DFT results

In2CdGeO6 (P-6m2, No. 187)
functional: PBEsol
E_f: -1.38 eV per atom

SnTaSe4 (P2/m, No. 10), lattice fixed to that of TaSnS4
functional: rev-vdW-DF2
electronic density of states near the Fermi level (within about 0.2 eV): 0.388 states/eV per atom

GaIn2P3 (I-4m2, No. 119), -3% (110) biaxial strain
functional: PET-MAD-S 1.6 (machine-learned potential)
remark: without LO-TO splitting
highest Γ-point phonon frequency: 351 cm⁻¹

In4NPAs2 (R3m, No. 160), -1.5% uniaxial strain parallel to [0001]
functional: PBE
average Poisson strain: 0.410 %